compound & case & method & remark & result \\
\hline
amorphous phase of In-Ga-Zn-O with 2:3:1 cation stoichiometry & Ga atom (neighbours O at 1.87, 1.88 and 1.93 Å; H at 1.53 Å; nearest metal Ga at 3.02 Å; 1.53 Å from the defect) at an O vacancy with one H 3.0 Å away (charge -1; as H on metal; the missing O was bonded to 2 Ga and 1 Zn; the metals nearest to the vacant site are Zn at 1.8 Å, In at 2.0 Å, In at 2.5 Å, Ga at 3.3 Å and Ga at 3.5 Å) & r²SCAN ΔSCF & not checked against measurements; a learned potential made the glass; metals trap two of the electrons, and in HSE06 such forms are almost never as stable as charge +1; includes a lasting rearrangement of the glass; without the cell's charged background, about 0.2 eV higher per unit of positive charge & Ga 2p core-level binding energy shift relative to the Ga average in the defect-free film 0.13 eV \\
amorphous Al2O3 film on amorphous InGaZnO4 & Ga atom (bonded to 3 O at 1.79 to 1.83 Å and 1 F at 1.93 Å; bonded to the added F; 0.6 Å into the amorphous InGaZnO4 from the interface) at an O vacancy with added 2 F (charge 0; 2.4 Å into the amorphous Al2O3 from the interface) in a stack & PBEsol ΔSCF on HSE06 geometries & atoms' shifts narrowly missed their lab check; one small model of the interface & Ga 2p CLS vs. the same atom with the defect absent 0.42 eV; contribution of initial-state effects to the gallium 2p XPS shift compared with the same atom without the defect 0.34 eV; core-hole screening contribution to the Ga 2p shift with respect to the same atom in the absence of the defect 0.08 eV \\
amorphous phase of In-Ga-Zn-O with 1:1:4 cation stoichiometry & Ga atom (neighbours O at 1.83, 1.85 and 1.87 Å; H at 1.61 Å; nearest metal Zn at 3.02 Å; 1.61 Å from the defect) at an O vacancy holding one H (charge +1; as H on metal; the missing O was bonded to 2 Ga and 2 Zn; nearest metals Ga at 1.8 Å, Ga at 1.9 Å, Zn at 2.5 Å, Zn at 2.7 Å and Zn at 3.3 Å) & HSE06 ΔSCF on r²SCAN geometries & not checked against measurements; a learned potential made the glass; includes a lasting rearrangement of the glass; without the cell's charged background, about 0.2 eV higher per unit of positive charge & Ga 2p core-level binding energy shift relative to the Ga average in the defect-free film 0.30 eV \\
amorphous phase of In-Ga-Zn-O with 10:1:1 cation stoichiometry & Ga atom (neighbours O at 1.85, 1.85, 2.03 and 2.13 Å; H at 1.64 Å; nearest metal In at 3.03 Å; 1.64 Å from the defect) at an O vacancy holding one H (charge +1; as H on metal; the missing O was bonded to 3 In and 1 Ga; nearest metals Ga at 1.8 Å, In at 2.2 Å, In at 2.5 Å, In at 2.8 Å and In at 3.6 Å) & r²SCAN ΔSCF & not checked against measurements; a learned potential made the glass; the structure isn't a minimum in HSE06; without the cell's charged background, about 0.2 eV higher per unit of positive charge & Ga 2p core-level binding energy shift relative to the Ga average in the defect-free film 0.10 eV \\
amorphous Ga-Zn-O with Ga:Zn = 5:1 & Ga atom (with a share of the trapped electrons; neighbours O at 1.85, 1.98 and 1.98 Å; nearest metal Ga at 2.53 Å; 1.54 Å from the defect) at an O vacancy with one H 2.0 Å away (charge -1; as H on metal; the missing O was bonded to 3 Ga; the metals nearest to the vacant site are Ga at 1.2 Å, Ga at 1.5 Å, Ga at 2.9 Å, Ga at 3.3 Å and Ga at 3.5 Å) & r²SCAN ΔSCF & not checked against measurements; a learned potential made the glass; metals trap two of the electrons; includes a lasting rearrangement of the glass; without the cell's charged background, about 0.2 eV higher per unit of positive charge & Ga 2p core-level binding energy shift relative to the Ga average in the defect-free film -0.26 eV \\
amorphous Ga-Zn oxide (Ga:Zn = 1:1) & Ga atom (with a share of the trapped electrons; neighbours O at 1.86 and 1.94 Å; H at 1.59 Å; nearest metal Zn at 2.39 Å; 1.39 Å from the defect) at an O vacancy with one H 2.4 Å away (charge -1; as H on metal; the missing O was bonded to 1 Ga and 2 Zn; the metals nearest to the vacant site are Ga at 1.4 Å, Zn at 1.6 Å, Zn at 1.7 Å, Ga at 3.3 Å and Ga at 3.4 Å) & LAK ΔSCF on r²SCAN geometries & not checked against measurements; a learned potential made the glass; metals trap two of the electrons; without the cell's charged background, about 0.2 eV higher per unit of positive charge & Ga 2p core-level binding energy shift relative to the Ga average in the defect-free film -0.23 eV \\
amorphous In-Ga-O with In:Ga = 3:1 & Ga atom (neighbours O at 1.82, 1.85 and 1.86 Å; H at 1.56 Å; nearest metal Ga at 3.01 Å; 1.56 Å from the defect) at an O vacancy holding two H (charge +2; as one H on metal and a hydroxyl; the missing O was bonded to 2 In and 2 Ga; nearest metals Ga at 1.8 Å, In at 2.4 Å, Ga at 2.4 Å, In at 2.4 Å and Ga at 3.4 Å) & HSE06 ΔSCF on r²SCAN geometries & not checked against measurements; a learned potential made the glass; without the cell's charged background, about 0.2 eV higher per unit of positive charge & Ga 2p core-level binding energy shift relative to the Ga average in the defect-free film -0.21 eV \\
amorphous Ga2O3 & Ga atom (neighbours O at 1.81, 1.85, 1.91 and 1.92 Å; nearest metal Ga at 2.91 Å; 3.85 Å from the defect) at an O vacancy (charge +2; the missing O was bonded to 3 Ga; nearest metals Ga at 1.9 Å, Ga at 2.4 Å, Ga at 2.7 Å, Ga at 3.0 Å and Ga at 3.2 Å) & r²SCAN ΔSCF & not checked against measurements; a learned potential made the glass; without the cell's charged background, about 0.2 eV higher per unit of positive charge & Ga 2p core-level binding energy shift relative to the Ga average in the defect-free film 0.17 eV \\
argutite (germanium(IV) oxide) & nearest-neighbor Ga_Ge–V_O pair, charge -1, atom: Ga with 5 O at 1.87 to 1.91 Å, part of the defect & PBEsol ΔSCF on r²SCAN geometries & such values missed their lab check, which had only other elements & Ga 2p BE shift referenced to the gallium-on-germanium defect with charge -1 0.33 eV \\
amorphous phase of In-Ga-Zn-O with 3:2:1 cation stoichiometry & Ga atom (with a share of the trapped electrons; neighbours O at 1.88, 1.91 and 1.93 Å; nearest metal In at 2.96 Å; 1.59 Å from the defect) at an O vacancy (charge 0; the missing O was bonded to 3 In and 1 Ga; nearest metals Ga at 1.6 Å, In at 2.0 Å, In at 2.6 Å, In at 2.6 Å and In at 3.6 Å) & HSE06 ΔSCF on r²SCAN geometries & not checked against measurements; a learned potential made the glass & Ga 2p core-level binding energy shift relative to the Ga average in the defect-free film -0.80 eV \\
amorphous phase of In-Ga-Zn-O with 1:3:6 cation stoichiometry & Ga atom (neighbours O at 1.82, 1.84, 1.85 and 1.91 Å; nearest metal Ga at 3.02 Å), defect-free, quenched sample 8 & LAK ΔSCF on r²SCAN geometries & not checked against measurements; a learned potential made the glass & Ga 2p core-level binding energy shift relative to the Ga average in the defect-free film 0.03 eV \\
amorphous phase of In-Ga-Zn-O with 1:2:1 cation stoichiometry & metal with a share of the trapped electrons at an O vacancy holding one H (charge -1; with two electrons trapped on metals) & LAK ΔSCF on r²SCAN geometries & not checked against measurements; a learned potential made the glass; without the cell's charged background, about 0.2 eV higher per unit of positive charge; some sites may ionize in a larger cell; some sites aren't minima in HSE06; some sites include a lasting rearrangement of the glass; most sites are probably less stable than at charge +1 & average Ga 2p binding energy shift for 21 sites occupied by Ga, with respect to the Ga average in the defect-free film -0.69 eV; minimum Ga 2p core-level binding-energy shift over 21 Ga sites (relative to the Ga mean in the defect-free film) -1.17 eV; Ga 2p core-level shift (CLS) from the mean Ga 2p BE of the defect-free film, maximum across the 21 sites that are Ga -0.40 eV; average In 3d binding energy shift for 22 sites occupied by In, with respect to the In average in the defect-free film -0.51 eV; minimum In 3d core-level binding-energy shift over 22 In sites (relative to the In mean in the defect-free film) -0.89 eV; In 3d core-level shift (CLS) from the mean In 3d BE of the defect-free film, maximum across the 22 sites that are In 0.16 eV \\